DFT results

rev-vdW-DF2 run on reaction CoCp(CO)2* → Co(CO)2* + (Cp)* on Si-terminated CoSi2(111) precovered with 2.7 N(CH3)2 per nm², slab area 1.49 × 10⁻¹⁴ cm² per cell (remark: a lower path may have been missed; the saddle is mainly another motion than the bond's breaking; DFT didn't follow the whole path) finished: TS Co···C distance (bond cleavage) = 2.10 Å, transition-state imaginary-mode wavenumber with immobile slab atoms, sign dropped = 69 cm⁻¹, transition-state net Bader charge of the adsorbate = -0.60 e, ZPE correction to the forward barrier = -0.10 eV